## ThPb [P-6m2]
r2SCAN results
density: 10.22 g/cm³
cohesive energy: 4.59 eV/atom
states at Fermi level: 0.288 per eV per atom
measured: ThPb (tetragonal, related to α-ThSi2, I41/amd): density = 12.51 g/cm³ (X-ray density, X-ray powder diffraction)

## LiGeN2 [Pna2_1]
r2SCAN results
volume: 11.6 Å³ per atom